rhombohedral GeSb$_{2}$Se$_{4}$ (R3m, #160) by r2SCAN+rVV10 (remark: may be too low, without LO-TO splitting) -> maximum phonon frequency 217 cm^-1
Ba3MgSb2O9 (P63/mmc) by r²SCAN -> maximum phonon frequency 768 cm^-1, ⟨ω$_{ph}$⟩ 313 cm^-1, equivalent Debye temperature for the first phonon frequency moment 600 K, largest gap in the phonon spectrum 28 cm^-1, zero-point vibrational energy (ZPVE) 58.2 meV/atom, c$_{V}$(298 K) 0.365 J/(g K)
trigonal CaCd$_{2}$P$_{2}$ (calcium cadmium phosphide) (P$\bar{3}$m1, #164) by r²SCAN -> maximum phonon frequency 309 cm^-1, highest long-wavelength LO phonon frequency ω$_{LO}$ 309 cm^-1, ⟨ω$_{ph}$⟩ 166 cm^-1, equivalent Debye temperature for the first phonon frequency moment 319 K, largest gap in the phonon spectrum 17 cm^-1, zero-point vibrational energy (ZPVE) 31.0 meV/atom
cubic CaCu$_{3}$Ga$_{2}$O$_{12}$Ta$_{2}$ (Pn$\bar{3}$, #201) by r²SCAN -> maximum phonon frequency 794 cm^-1, ⟨ω$_{ph}$⟩ 354 cm^-1, equivalent Debye temperature for the first phonon frequency moment 680 K, largest gap in the phonon spectrum 64 cm^-1, zero-point vibrational energy (ZPVE) 65.9 meV/atom, c$_{V}$(298 K) 0.416 J/(g K)
Cs3Tl2Cl9 (R-3c) by r2SCAN+rVV10 -> maximum phonon frequency 278 cm^-1, highest long-wavelength LO phonon frequency ω$_{LO}$ 276 cm^-1, ⟨ω$_{ph}$⟩ 117 cm^-1, equivalent Debye temperature for the first phonon frequency moment 224 K, largest gap in the phonon spectrum 21 cm^-1, zero-point vibrational energy (ZPVE) 21.7 meV/atom
hexagonal YCuSi (yttrium copper silicide) (P6$_{3}$/mmc, #194) by r²SCAN -> maximum phonon frequency 361 cm^-1, ⟨ω$_{ph}$⟩ 187 cm^-1, equivalent Debye temperature for the first phonon frequency moment 359 K, largest gap in the phonon spectrum 73 cm^-1, zero-point vibrational energy (ZPVE) 34.8 meV/atom, c$_{V}$(298 K) 0.383 J/(g K)
orthorhombic MnSO$_{4}$ (manganese(II) sulfate) (Pmn2$_{1}$, #31) by r2SCAN+U -> maximum phonon frequency 1271 cm^-1, highest long-wavelength LO phonon frequency ω$_{LO}$ 1266 cm^-1, ⟨ω$_{ph}$⟩ 483 cm^-1, equivalent Debye temperature for the first phonon frequency moment 927 K, largest gap in the phonon spectrum 312 cm^-1, zero-point vibrational energy (ZPVE) 89.9 meV/atom
monoclinic Mg$_{2}$O$_{8}$Se$_{3}$ (C2/c, #15) by r²SCAN -> maximum phonon frequency 878 cm^-1, highest long-wavelength LO phonon frequency ω$_{LO}$ 878 cm^-1, ⟨ω$_{ph}$⟩ 379 cm^-1, equivalent Debye temperature for the first phonon frequency moment 726 K, largest gap in the phonon spectrum 34 cm^-1, zero-point vibrational energy (ZPVE) 70.4 meV/atom
petzite (Ag3AuTe2) by r²SCAN -> maximum phonon frequency 183 cm^-1, highest long-wavelength LO phonon frequency ω$_{LO}$ 180 cm^-1, ⟨ω$_{ph}$⟩ 76 cm^-1, equivalent Debye temperature for the first phonon frequency moment 147 K, largest gap in the phonon spectrum 35 cm^-1, zero-point vibrational energy (ZPVE) 14.2 meV/atom
orthorhombic Rb$_{2}$Pt(CN)$_{4}$ (rubidium tetracyanoplatinate) (Imma, #74) by r²SCAN -> maximum phonon frequency 2221 cm^-1, ⟨ω$_{ph}$⟩ 473 cm^-1, equivalent Debye temperature for the first phonon frequency moment 907 K, largest gap in the phonon spectrum 1638 cm^-1, zero-point vibrational energy (ZPVE) 87.9 meV/atom, c$_{V}$(298 K) 0.442 J/(g K)
orthorhombic Tl$_{2}$Au$_{4}$S$_{3}$ (thallium gold sulfide) (Pmmn, #59) by r²SCAN -> maximum phonon frequency 364 cm^-1, ⟨ω$_{ph}$⟩ 136 cm^-1, equivalent Debye temperature for the first phonon frequency moment 261 K, largest gap in the phonon spectrum 86 cm^-1, zero-point vibrational energy (ZPVE) 25.3 meV/atom, c$_{V}$(298 K) 0.164 J/(g K)
γ-Y2Si2O7 (P21/c) by r²SCAN -> maximum phonon frequency 1151 cm^-1, highest long-wavelength LO phonon frequency ω$_{LO}$ 1151 cm^-1, ⟨ω$_{ph}$⟩ 451 cm^-1, equivalent Debye temperature for the first phonon frequency moment 865 K, largest gap in the phonon spectrum 163 cm^-1, zero-point vibrational energy (ZPVE) 83.9 meV/atom
Sr4AsPBr2 (P2/m) by r2SCAN+rVV10 -> maximum phonon frequency 280 cm^-1, highest long-wavelength LO phonon frequency ω$_{LO}$ 280 cm^-1, ⟨ω$_{ph}$⟩ 121 cm^-1, equivalent Debye temperature for the first phonon frequency moment 233 K, largest gap in the phonon spectrum 0 cm^-1, zero-point vibrational energy (ZPVE) 22.5 meV/atom
monoclinic YZrF$_{7}$ (yttrium zirconium fluoride) (P2$_{1}$, #4) by r²SCAN -> maximum phonon frequency 639 cm^-1, highest long-wavelength LO phonon frequency ω$_{LO}$ 638 cm^-1
triclinic potassium gadolinium molybdate by r²SCAN -> maximum phonon frequency 978 cm^-1, ⟨ω$_{ph}$⟩ 360 cm^-1, equivalent Debye temperature for the first phonon frequency moment 691 K, largest gap in the phonon spectrum 218 cm^-1, zero-point vibrational energy (ZPVE) 66.9 meV/atom, c$_{V}$(298 K) 0.441 J/(g K)
monoclinic Mg(H$_{2}$PO$_{4}$)$_{2}$·2H$_{2}$O (P2$_{1}$/c, #14) by r2SCAN+rVV10 -> maximum phonon frequency 3430 cm^-1, highest long-wavelength LO phonon frequency ω$_{LO}$ 3430 cm^-1, ⟨ω$_{ph}$⟩ 939 cm^-1, equivalent Debye temperature for the first phonon frequency moment 1802 K, largest gap in the phonon spectrum 1245 cm^-1, zero-point vibrational energy (ZPVE) 174.7 meV/atom
trigonal Li$_{2}$GeF$_{6}$ (lithium hexafluorogermanate) (P321, #150) by r²SCAN -> maximum phonon frequency 683 cm^-1, highest long-wavelength LO phonon frequency ω$_{LO}$ 683 cm^-1, ⟨ω$_{ph}$⟩ 332 cm^-1, equivalent Debye temperature for the first phonon frequency moment 637 K, largest gap in the phonon spectrum 50 cm^-1, zero-point vibrational energy (ZPVE) 61.7 meV/atom
tetragonal Ag$_{2}$BeSe$_{4}$Si (I$\bar{4}$, #82) by r²SCAN -> maximum phonon frequency 492 cm^-1, highest long-wavelength LO phonon frequency ω$_{LO}$ 489 cm^-1, ⟨ω$_{ph}$⟩ 194 cm^-1, equivalent Debye temperature for the first phonon frequency moment 372 K, largest gap in the phonon spectrum 153 cm^-1, zero-point vibrational energy (ZPVE) 36.1 meV/atom
cubic zinc peroxide by r²SCAN -> maximum phonon frequency 882 cm^-1, ⟨ω$_{ph}$⟩ 359 cm^-1, equivalent Debye temperature for the first phonon frequency moment 689 K, largest gap in the phonon spectrum 411 cm^-1, zero-point vibrational energy (ZPVE) 66.8 meV/atom, c$_{V}$(298 K) 0.592 J/(g K)
orthorhombic NbNiGe (niobium nickel germanide) (Pnma, #62) by r²SCAN -> maximum phonon frequency 307 cm^-1, ⟨ω$_{ph}$⟩ 194 cm^-1, equivalent Debye temperature for the first phonon frequency moment 372 K, largest gap in the phonon spectrum 9 cm^-1, zero-point vibrational energy (ZPVE) 36.1 meV/atom, c$_{V}$(298 K) 0.308 J/(g K)
rhombohedral Ba$_{4}$LaMn$_{3}$O$_{12}$ (barium lanthanum manganese oxide) (R$\bar{3}$m, #166) by r2SCAN+U (remark: may be too low, without LO-TO splitting) -> maximum phonon frequency 743 cm^-1
monoclinic potassium yttrium tungstate by r²SCAN -> maximum phonon frequency 949 cm^-1, highest long-wavelength LO phonon frequency ω$_{LO}$ 945 cm^-1, ⟨ω$_{ph}$⟩ 369 cm^-1, equivalent Debye temperature for the first phonon frequency moment 708 K, largest gap in the phonon spectrum 70 cm^-1, zero-point vibrational energy (ZPVE) 68.7 meV/atom
Na5AuO4 (C2/m) by r²SCAN -> maximum phonon frequency 594 cm^-1, highest long-wavelength LO phonon frequency ω$_{LO}$ 594 cm^-1, ⟨ω$_{ph}$⟩ 278 cm^-1, equivalent Debye temperature for the first phonon frequency moment 533 K, largest gap in the phonon spectrum 24 cm^-1, zero-point vibrational energy (ZPVE) 51.7 meV/atom
monoclinic InSe (indium monoselenide) (C2/m, #12) by r2SCAN+rVV10 -> maximum phonon frequency 231 cm^-1, ⟨ω$_{ph}$⟩ 125 cm^-1, equivalent Debye temperature for the first phonon frequency moment 240 K, largest gap in the phonon spectrum 11 cm^-1, zero-point vibrational energy (ZPVE) 23.3 meV/atom, c$_{V}$(298 K) 0.248 J/(g K); vs experiment: InSe (hexagonal): Debye temperature = 190 K
ternesite (calcium sulfosilicate) by r²SCAN -> maximum phonon frequency 1188 cm^-1, highest long-wavelength LO phonon frequency ω$_{LO}$ 1188 cm^-1, ⟨ω$_{ph}$⟩ 434 cm^-1, equivalent Debye temperature for the first phonon frequency moment 833 K, largest gap in the phonon spectrum 175 cm^-1, zero-point vibrational energy (ZPVE) 80.7 meV/atom
MnCr2Se6 (C2/m) by r2SCAN+rVV10 -> maximum phonon frequency 282 cm^-1, ⟨ω$_{ph}$⟩ 162 cm^-1, equivalent Debye temperature for the first phonon frequency moment 311 K, largest gap in the phonon spectrum 19 cm^-1, zero-point vibrational energy (ZPVE) 30.1 meV/atom, c$_{V}$(298 K) 0.335 J/(g K)
monoclinic Ag$_{2}$CdGeSe$_{3}$Te (Cm, #8) by r2SCAN+rVV10 (remark: may be too low, without LO-TO splitting) -> maximum phonon frequency 275 cm^-1
orthorhombic TlCuHfS$_{3}$ (thallium copper hafnium sulfide) (Cmcm, #63) by r²SCAN -> maximum phonon frequency 347 cm^-1, ⟨ω$_{ph}$⟩ 169 cm^-1, equivalent Debye temperature for the first phonon frequency moment 324 K, largest gap in the phonon spectrum 0 cm^-1, zero-point vibrational energy (ZPVE) 31.4 meV/atom, c$_{V}$(298 K) 0.257 J/(g K)
monoclinic Li$_{2}$O$_{6}$TeW (P2$_{1}$/c, #14) by r²SCAN -> maximum phonon frequency 961 cm^-1, highest long-wavelength LO phonon frequency ω$_{LO}$ 961 cm^-1, ⟨ω$_{ph}$⟩ 378 cm^-1, equivalent Debye temperature for the first phonon frequency moment 725 K, largest gap in the phonon spectrum 54 cm^-1, zero-point vibrational energy (ZPVE) 70.3 meV/atom
Ti2Pt2AlSb (I-42d) by r²SCAN -> maximum phonon frequency 341 cm^-1, ⟨ω$_{ph}$⟩ 195 cm^-1, equivalent Debye temperature for the first phonon frequency moment 375 K, largest gap in the phonon spectrum 18 cm^-1, zero-point vibrational energy (ZPVE) 36.3 meV/atom, c$_{V}$(298 K) 0.217 J/(g K)
rhombohedral cobalt hexafluorozirconate by r2SCAN+U -> maximum phonon frequency 649 cm^-1, highest long-wavelength LO phonon frequency ω$_{LO}$ 649 cm^-1, ⟨ω$_{ph}$⟩ 267 cm^-1, equivalent Debye temperature for the first phonon frequency moment 513 K, largest gap in the phonon spectrum 119 cm^-1, zero-point vibrational energy (ZPVE) 49.7 meV/atom
monoclinic Cu$_{2}$FO$_{2}$ (C2/c, #15) by r²SCAN (remark: has imaginary modes; may be too low, without LO-TO splitting) -> maximum phonon frequency 711 cm^-1